Simulation summary

Crystal; Case; Method; Remark; ΔW_sep per solute atom (Rice-Wang), solute on the TiSi₂ fracture surface, negative for embrittlement [eV]
interstitial H at the metastable form of the coincidence interface of C54 TiSi2(001) with N-terminated TiN(111); one solute per 1.38 nm² of interface, 7:19 surface-cell match, rotation angle 4.2°, TiN under -3.1% and -3.6% in-plane strain, a shortest, c longest; RPBE; "the same calculation in r2SCAN missed its lab check; an idealized interface, with no sites tried inside the TiN; the clean interface may be only metastable; the fracture surfaces are metastable; the host has moments that may be an artifact; the conductor would break within itself first"; -0.99